Calculations on a Ga atom (bonded to 4 O; 3.20 Å from the defect) at an O vacancy holding one H (charge -1; as H on metal; the missing O was bonded to 1 In, 1 Ga and 1 Zn; nearest metals Zn at 1.6 Å, Ga at 2.0 Å, In at 2.5 Å, Ga at 3.2 Å and Zn at 3.7 Å) in low-density non-crystalline InGaZnO4 (mass density 4.75 g/cm³) with LAK on r²SCAN geometries (remark: such values missed their lab check; a learned potential made the glass; metals trap two of the electrons, and in HSE06 such forms are almost never as stable as charge +1) yield a quadrupole coupling C_Q of ⁷¹Ga of 14.5 MHz.